Formula  Case  Functional  Remark  Shortest bond from adsorbate O to surface Ti [Å]
HCOOH adsorbed on TiN(111) terminated by a complete O layer on the sites of the next N layer  molecularly adsorbed at 1.08 per nm²  rev-vdW-DF2  an idealized termination; at best metastable, as a reacted form is lower in r2SCAN+rVV10; a bond of the surface opens  2.02